ωB97X-D3(BJ) predicts that gaseous PCl2(NCO) (name: dichloro(isocyanato)phosphine) has a Hirshfeld charge on the P atom of 0.28 e, a Hirshfeld charge on each Cl atom of -0.08 e and a Hirshfeld charge on the isocyanato ligand of -0.12 e.
ωB97X-D3(BJ) predicts that gaseous PEt (name: ethylphosphorus) has a Hirshfeld charge on the P atom of 0.03 e, a Hirshfeld charge on the ethyl ligand of -0.03 e, a Hirshfeld spin population on the P atom of 1.79 and a Hirshfeld spin population on the ethyl ligand of 0.21.